{"formula": "NbMnPt2", "sg": "No. 139", "xc": "DFT-r2SCAN", "remark": "not the ground state", "N(E) within ~0.2 eV of EF [states/eV per atom]": 0.533, "Fermi velocity averaged over the Fermi surface [10⁵ m/s]": 4.772, "spin polarisation near the Fermi level [%]": -34.77, "maximum local spin moment [μ_B]": 3.714}
{"formula": "Fr2MoOBr5", "sg": "No. 107", "xc": "TPSS", "net magnetization [Bohr magnetons per atom]": 0.11}
{"formula": "ordered MgS0.5Te0.5", "sg": "No. 156", "case": "biaxially strained by +2.25% in the (0001) plane", "xc": "CAM-B3LYP", "lowest Γ-point phonon frequency excluding acoustic modes (imaginary reported as negative) [cm⁻¹]": 74.98}
{"formula": "1T-ZrS2", "sg": "No. 164", "xc": "r2SCAN+D3(BJ)", "κl,avg (300 K) [W m⁻¹ K⁻¹]": 13.38, "in-plane (⊥ c) lattice thermal conductivity at room temperature [W m⁻¹ K⁻¹]": 18.18, "c-axis phonon thermal conductivity κph at room temperature [W m⁻¹ K⁻¹]": 3.787, "mean κ_lat of the monoisotopic crystal at room temperature [W m⁻¹ K⁻¹]": 13.61, "expt.": "thermal conductivity = 2.22 W/(m K)"}
{"formula": "KSmSe2", "sg": "No. 166", "case": "pressurized to 1.5 GPa", "xc": "DFT-r2SCAN", "remark": "without LO-TO splitting", "highest-frequency Γ mode without LO–TO splitting [cm⁻¹]": 164}
{"formula": "Cd3HgS2Se2", "sg": "No. 160", "xc": "r2SCANh", "volume per atom [A^3/atom]": 27.1}
{"formula": "Ag2VPO6", "sg": "No. 12", "case": "biaxially strained by +1% in the (010) plane", "xc": "DFT-r2SCAN", "mean electronic dielectric constant ε∞": 4.508, "long-wavelength refractive index n∞ averaged over polarisation directions": 2.123}
{"formula": "ordered Zr0.5Hf0.5Se2", "sg": "No. 12", "xc": "r2SCAN+rVV10", "ΔEf [eV per atom]": -1.56}
{"formula": "TiTaSb", "sg": "No. 139", "case": "strained +3.6% in shear between [001] and [110]", "xc": "DFT-r2SCAN", "lowest Γ-point phonon frequency excluding acoustic modes (imaginary reported as negative) [cm⁻¹]": 98.43}
{"formula": "Mg3Sc3Cu2", "sg": "No. 189", "xc": "r2SCAN+rVV10", "volume per atom [A^3/atom]": 20.0}
{"formula": "ordered Sn0.2Si0.8", "sg": "No. 119", "xc": "HISS", "volume per atom [A^3/atom]": 22.4}
{"formula": "KSrSCl", "sg": "R3m", "xc": "RS-DDH", "calculated direct gap Eg,dir [eV]": 5.314}